Ga₂NiSr (space group No. 63) | r2SCAN | ħω_p (intraband, unscreened) 4.38 eV | minimum principal-axis bare plasma energy ħω_p,min 3.37 eV | lowest plasmon excitation energy 12.51 eV | −ε_1/ε_2 at 633 nm 0.45 | solar-weighted absorptance of an optically thick sample 41 % | visible light transmission (VLT) through a 10 nm film 45 %
OsRuAcSi₂ (space group No. 119) | r2SCAN | ħω_p (intraband, unscreened) 3.97 eV | minimum principal-axis bare plasma energy ħω_p,min 3.21 eV | lowest plasmon excitation energy 15.18 eV | solar-weighted absorptance of an optically thick sample 53 % | visible light transmission (VLT) through a 10 nm film 32 % | width of the hyperbolic region 0.00 eV
LaY2Bi3 (space group P-3m1) | r²SCAN+rVV10 | ħω_p (intraband, unscreened) 1.82 eV | lowest plasmon excitation energy 12.56 eV | solar-weighted absorptance of an optically thick sample 59 % | visible light transmission (VLT) through a 10 nm film 33 % | width of the hyperbolic region 0.00 eV | ⟨ε_2^inter⟩ (800–2500 nm) 9.7
InAu₂Dy₂ (space group No. 127) | r2SCAN | ħω_p (intraband, unscreened) 4.00 eV | minimum principal-axis bare plasma energy ħω_p,min 3.05 eV | lowest plasmon excitation energy 11.57 eV | −ε_1/ε_2 at 633 nm 0.63 | solar-weighted absorptance of an optically thick sample 38 % | visible light transmission (VLT) through a 10 nm film 36 %
Pd7GaAs2 (space group I4/mmm) | r2SCAN | ħω_p (intraband, unscreened) 4.37 eV | minimum principal-axis bare plasma energy ħω_p,min 4.19 eV | −ε_1/ε_2 at 633 nm 0.38 | solar-weighted absorptance of an optically thick sample 38 % | visible light transmission (VLT) through a 10 nm film 24 % | width of the hyperbolic region 0.00 eV
Sn₂CuPr (space group No. 63) | r2SCAN | ħω_p (intraband, unscreened) 3.09 eV | minimum principal-axis bare plasma energy ħω_p,min 2.17 eV | lowest plasmon excitation energy 13.20 eV | −ε_1/ε_2 at 633 nm 0.15 | solar-weighted absorptance of an optically thick sample 40 % | visible light transmission (VLT) through a 10 nm film 22 %
Sn₂Eu₅As₆ (space group No. 55) | r²SCAN+rVV10 | ħω_p (intraband, unscreened) 1.01 eV | minimum principal-axis bare plasma energy ħω_p,min 0.65 eV | lowest plasmon excitation energy 13.81 eV | solar-weighted absorptance of an optically thick sample 64 % | visible light transmission (VLT) through a 10 nm film 42 % | width of the hyperbolic region 0.00 eV
Ga₂ZnY₆ (space group No. 71) | r2SCAN | ħω_p (intraband, unscreened) 1.44 eV | minimum principal-axis bare plasma energy ħω_p,min 1.29 eV | lowest plasmon excitation energy 12.88 eV | −ε_1/ε_2 at 633 nm 0.03 | solar-weighted absorptance of an optically thick sample 46 % | visible light transmission (VLT) through a 10 nm film 31 %
Cu₃NiLa₃ (space group No. 44) | r2SCAN | ħω_p (intraband, unscreened) 3.35 eV | minimum principal-axis bare plasma energy ħω_p,min 2.83 eV | lowest plasmon excitation energy 11.58 eV | −ε_1/ε_2 at 633 nm 0.44 | solar-weighted absorptance of an optically thick sample 37 % | visible light transmission (VLT) through a 10 nm film 30 %
PtPdMg₃ (space group No. 63) | r2SCAN | ħω_p (intraband, unscreened) 6.28 eV | minimum principal-axis bare plasma energy ħω_p,min 5.22 eV | lowest plasmon excitation energy 12.34 eV | −ε_1/ε_2 at 633 nm 1.3 | solar-weighted absorptance of an optically thick sample 25 % | visible light transmission (VLT) through a 10 nm film 41 %
LaAu3Al (space group P63/mmc) | r2SCAN | ħω_p (intraband, unscreened) 4.45 eV | minimum principal-axis bare plasma energy ħω_p,min 4.31 eV | lowest plasmon excitation energy 11.17 eV | −ε_1/ε_2 at 633 nm 0.45 | solar-weighted absorptance of an optically thick sample 36 % | visible light transmission (VLT) through a 10 nm film 29 %
MnNbLaGe₂ (space group No. 119) | r2SCAN | ħω_p (intraband, unscreened) 2.13 eV | minimum principal-axis bare plasma energy ħω_p,min 2.02 eV | lowest plasmon excitation energy 15.27 eV | solar-weighted absorptance of an optically thick sample 51 % | visible light transmission (VLT) through a 10 nm film 24 % | width of the hyperbolic region 0.00 eV
HfTe (space group No. 129) | r²SCAN+rVV10 | ħω_p (intraband, unscreened) 2.67 eV | minimum principal-axis bare plasma energy ħω_p,min 2.22 eV | lowest plasmon excitation energy 18.68 eV | solar-weighted absorptance of an optically thick sample 57 % | visible light transmission (VLT) through a 10 nm film 28 % | width of the hyperbolic region 0.00 eV
Ag₅Pt₃ (space group No. 12) | r2SCAN | ħω_p (intraband, unscreened) 5.35 eV | minimum principal-axis bare plasma energy ħω_p,min 4.64 eV | −ε_1/ε_2 at 633 nm 0.67 | solar-weighted absorptance of an optically thick sample 28 % | visible light transmission (VLT) through a 10 nm film 27 % | width of the hyperbolic region 0.00 eV
Sc2AgGa (space group Fm-3m) | r2SCAN | ħω_p (intraband, unscreened) 3.30 eV | lowest plasmon excitation energy 12.94 eV | solar-weighted absorptance of an optically thick sample 50 % | visible light transmission (VLT) through a 10 nm film 32 % | ⟨ε_2^inter⟩ (800–2500 nm) 27
Rh₃Mg₃Si₈ (space group No. 216) | r2SCAN | ħω_p (intraband, unscreened) 2.37 eV | lowest plasmon excitation energy 18.88 eV | solar-weighted absorptance of an optically thick sample 49 % | visible light transmission (VLT) through a 10 nm film 28 % | ⟨ε_2^inter⟩ (800–2500 nm) 21
Ni₂LaSi (space group No. 63) | r2SCAN | ħω_p (intraband, unscreened) 3.96 eV | minimum principal-axis bare plasma energy ħω_p,min 3.17 eV | lowest plasmon excitation energy 13.61 eV | −ε_1/ε_2 at 633 nm 0.06 | solar-weighted absorptance of an optically thick sample 42 % | visible light transmission (VLT) through a 10 nm film 26 %
SrCa2Zn2Si2 (space group R-3m) | r²SCAN+rVV10 | ħω_p (intraband, unscreened) 1.57 eV | minimum principal-axis bare plasma energy ħω_p,min 1.51 eV | lowest plasmon excitation energy 12.04 eV | solar-weighted absorptance of an optically thick sample 55 % | visible light transmission (VLT) through a 10 nm film 28 % | width of the hyperbolic region 0.00 eV
MgCu2-type Ni₂Sc | r2SCAN | ħω_p (intraband, unscreened) 3.44 eV | lowest plasmon excitation energy 9.73 eV | −ε_1/ε_2 at 633 nm 0.79 | solar-weighted absorptance of an optically thick sample 34 % | visible light transmission (VLT) through a 10 nm film 23 % | ⟨ε_2^inter⟩ (800–2500 nm) 57
Zn₅Ir₂Ca (space group No. 71) | r2SCAN | ħω_p (intraband, unscreened) 4.87 eV | minimum principal-axis bare plasma energy ħω_p,min 4.79 eV | lowest plasmon excitation energy 12.08 eV | −ε_1/ε_2 at 633 nm 0.22 | solar-weighted absorptance of an optically thick sample 37 % | visible light transmission (VLT) through a 10 nm film 25 %
SnNi₂Y (space group No. 225) | r2SCAN | ħω_p (intraband, unscreened) 3.92 eV | lowest plasmon excitation energy 14.25 eV | −ε_1/ε_2 at 633 nm 0.30 | solar-weighted absorptance of an optically thick sample 46 % | visible light transmission (VLT) through a 10 nm film 37 % | ⟨ε_2^inter⟩ (800–2500 nm) 29
AlGa₂PtCa (space group No. 44) | r2SCAN | ħω_p (intraband, unscreened) 5.90 eV | minimum principal-axis bare plasma energy ħω_p,min 5.73 eV | lowest plasmon excitation energy 13.90 eV | −ε_1/ε_2 at 633 nm 0.55 | solar-weighted absorptance of an optically thick sample 34 % | visible light transmission (VLT) through a 10 nm film 26 %
Al₃In₄MgSr₂ (space group No. 115) | r2SCAN | ħω_p (intraband, unscreened) 4.01 eV | minimum principal-axis bare plasma energy ħω_p,min 1.99 eV | lowest plasmon excitation energy 11.59 eV | solar-weighted absorptance of an optically thick sample 40 % | visible light transmission (VLT) through a 10 nm film 15 % | width of the hyperbolic region 0.16 eV
Nb₃Ag₂AsS₆ (space group No. 38) | r2SCAN | ħω_p (intraband, unscreened) 2.31 eV | minimum principal-axis bare plasma energy ħω_p,min 1.49 eV | lowest plasmon excitation energy 20.29 eV | solar-weighted absorptance of an optically thick sample 64 % | visible light transmission (VLT) through a 10 nm film 38 % | width of the hyperbolic region 0.00 eV